Calculated properties

The (100) surface of BaSrZr₂O₆ [No. 121] (8.7 Å thick layer) was studied in PBEsol, where its E_vac − E_CBM equals 2.2 eV. Within PBEsol+U, Ba₂GaVO₆ [No. 225] is found to have a CBM effective mass of 1.63 m0. Within r²SCAN, Cd₄Te₃S [No. 221] is found to have a formation energy per atom of -0.4 eV per atom. Within PBE+D3(BJ), a silicon atom occupying a bismuth lattice site (Si_Bi) in a sheet of bismuth telluroiodide (BiTeI) (+0.75% in-plane biaxial strain, 14.3% Si doping) (remark: doubtful) is found to have a VBM depth below vacuum of 5.2 eV.